{"compound": "Pt6PbNaO8", "space_group": "Pm-3", "method": "r2SCAN", "minimum over directions of the r2SCAN phonon-limited resistivity ρ at 300 K [uOhm cm]": 15.67, "resistivity anisotropy ρ_max/ρ_min (r2SCAN)": 1.00, "r2SCAN electron-phonon resistivity at 77 K in the Ziman approximation [uOhm cm]": 2.79, "r2SCAN phonon-limited TCR at 300 K [% per K]": 0.374, "r2SCAN Drude scattering time τ at 300 K [fs]": 29.8, "r2SCAN plasma frequency [eV]": 3.24}
{"compound": "LuHf3Be4Ge3Si", "space_group": "P-6m2", "method": "r2SCAN", "minimum over directions of the r2SCAN phonon-limited resistivity ρ at 300 K [uOhm cm]": 14.88, "resistivity anisotropy ρ_max/ρ_min (r2SCAN)": 1.26, "r2SCAN electron-phonon resistivity at 77 K in the Ziman approximation [uOhm cm]": 2.12, "r2SCAN phonon-limited TCR at 300 K [% per K]": 0.394, "τ_Drude(300 K) [fs]": 20.1, "r2SCAN plasma frequency [eV]": 3.90}
{"compound": "LiCuTe", "space_group": "I-4c2", "system": "temperature: 600, bands: hse06, doping: 21", "method": "r2SCAN's bands fitted to HSE06's (with spin-orbit coupling)", "bandgap of the input band structure (HSE06 with spin-orbit coupling, negative if the bands overlap) [eV]": 1.85}
{"compound": "Ag6SiO8S", "space_group": "I4_1/amd", "method": "the Bethe-Salpeter equation for an X-ray absorption spectrum (on r2SCAN's bands)", "remark": "at one of O's 2 sites", "BSE-calculated cross-section σ at the first peak of the oxygen K-edge NEXAFS spectrum [Mb]": 0.89}
{"compound": "Al2HgSiAs4", "space_group": "I-42m", "method": "r2SCAN+rVV10", "shear modulus G [GPa]": 40, "elastic modulus [GPa]": 102}
{"compound": "Ca3N2", "space_group": "Pbca", "method": "r2SCAN", "average volume per atom [A^3/atom]": 17.7}
{"compound": "Al6Zn2Sc3Ge (112)", "space_group": "Pmmm", "method": "PBEsol", "workfunction [eV]": 4.11}
{"compound": "Hf4CN3", "space_group": "Pm-3m", "method": "r2SCAN", "shear modulus G [GPa]": 188, "elastic modulus [GPa]": 460}
{"compound": "AgGaI4", "space_group": "I-4", "method": "LDA", "ρ [g cm⁻³]": 5.38, "formation energy ΔE_cp relative to the most competing phases [meV per atom]": -35}
{"compound": "MoCrSe4", "space_group": "Pm", "method": "r2SCAN+rVV10", "maximum local magnetic moment [μB]": 1.94, "magnetisation μ_0M [T]": 0.00, "energy of the lowest non-ferromagnetic order relative to the ferromagnetic state [meV per magnetic atom]": -178}
{"compound": "TcNiO3", "space_group": "R-3", "method": "r2SCAN+U", "remark": "the magnetic order is undecided", "magnetic moment per atom [μ_B/atom]": 0.00}
{"compound": "Ta2O3F3", "space_group": "I213", "method": "r2SCAN", "maximum local magnetic moment [μB]": 0.20, "magnetisation μ_0M [T]": 0.09, "magnitude of the spin polarization at the Fermi level [%]": 55, "energy of the lowest non-ferromagnetic order relative to the ferromagnetic state [meV per magnetic atom]": 9}
{"compound": "Pt5AlTe2", "space_group": "I4/mmm", "system": "spin-orbit: if heavy", "method": "Ziman's formula (on r2SCAN's electron-phonon coupling, with PBEsol's spin-orbit correction)", "d ln ρ_e-ph/dT at T = 300 K (r2SCAN, SOC-corrected where applicable) [% per K]": 0.348}
{"compound": "RuB3 (21-30)", "space_group": "P-6m2", "method": "r2SCAN", "surface energy per unit area [J m⁻²]": 2.35}
{"compound": "LiNi3", "space_group": "Imm2", "method": "r2SCAN", "magnetic moment per atom [μ_B/atom]": 0.42}
{"compound": "Pt2PdP6", "space_group": "Pnnm", "method": "r2SCAN+rVV10", "magnetic moment per atom [μ_B/atom]": 0.00}